r2SCAN+rVV10 gives a free-standing (-111) slab of monoclinic (P21/c) Hf0.5Zr0.5O2 with 3 cation layers (Hf and Zr on alternate atomic planes, top and bottom surfaces each with 4 × (2 F in place of one O) per 44 Å² cell) (remark: not checked against measurements) an E_surf (mean of both faces, relative to the crystal and free HF and H2O at 0 K) of -1.12 J/m², a relative energy ΔE with the bulk m-phase (P21/c) and isolated HF and H2O at 0 K as reference states of -511.9 meV per cation, a ΔE per O → 2 F exchange vs. the bare slab (HF in, H2O out, negative if favorable) of -1.747 eV, an absolute difference in E_vac between the top and bottom surfaces of 0.02 eV and an ionisation potential shift relative to the clean slab (measured from the bulk valence band maximum, averaged over the two faces) of 2.56 eV.

ωB97M-V//ωB97X-D3(BJ) gives the gas-phase dissociation TiF2(OH)2 → TiF2(OH) + OH (remark: not checked against measurements) a BDE(0 K) of 4.39 eV.

ωB97M-V//r2SCAN+rVV10 predicts that WF6 adsorbed on germanium (100)-(2×1) with one OH and one H on every dimer, the OH groups lined up on the same side of the row (adsorbed as the whole molecule, 0.78 per square nanometre) (remark: not checked against measurements) has an adsorption energy, defined as E(adsorbate/surface) − E(surface) − E(free adsorbate) of -0.89 eV.

r2SCAN+rVV10 gives a surface O atom (bonded to H and In; accepting an H bond from O; 0.1 Å above the adsorbate-free surface's top heavy atom) beside intact adsorbed pyridine on amorphous InGaZnO4 with a surface OH density of 6.9 nm⁻² (θ = 0.86 nm⁻²) (remark: one small patch, and a learned potential made the glass; the surface is metastable, as it has a lower form; a bond of the surface opens) a bond distance R(O–H) of 0.96 Å, a bond distance R(O–In) of 2.07 Å and an acceptor···H separation in the H bond accepted from O–H of 1.91 Å.

r2SCAN+rVV10 gives O on S's site in free-standing monolayer MoSSe (Janus 2H) (remark: not checked against measurements) a formation energy for q = 0, chemical potentials from O2 gas and α-S of -1.12 eV.

LDA on r2SCAN+rVV10 geometries predicts that V_O at the 180° (100) domain wall in orthorhombic Pca2_1 Hf0.5Zr0.5O2 (with the tetragonal pattern reversed and the polar layers in register, cations ordered in planes that alternate along c, charge +2, defect at (0.25, 0.25, 0.25) of the non-polar parent's cell, 4-fold O site, one defect per 51 Å² of wall) (remark: not checked against measurements; the wall slides freely from some places; uncorrected for its images' field, which can attract the wall) has an Eb to the domain wall (positive if attractive) of 0.234 eV.

hybrid DFT (HSE06) gives a platinum atom occupying an aluminum lattice site (Pt_Al) in aluminum nitride (most favourable atomic arrangement for each defect charge) (remark: not checked against measurements) a ΔV_rel (q = +1, EF = EV) of 5.4 Å³, a trace of the relaxation volume tensor for q = +1, EF at the CBM of 12.4 Å³, a dΔE_f/dε for (001) in-plane biaxial strain (positive in tension), q = +1, εF = 0 at the VBM of -124 meV/% and a first derivative of the defect formation energy with respect to tensile strain, [100] uniaxial stress, q = +1, Fermi level pinned at the top of the valence band of -44 meV/%.

r2SCAN on HSE06 geometries predicts that carbon at an interstitial site (C_i) in monoclinic hafnium oxide (charge +1, spin 1/2, about C1 symmetry, nucleus: O with 1 C at 1.41 Å and 3 Hf at 2.16 to 2.32 Å, 1.41 Å from the atom with the most spin) has a ¹⁷O quadrupole coupling constant of -6.73 MHz and an atomic spin population (Voronoi partitioning) of 0.087 electrons.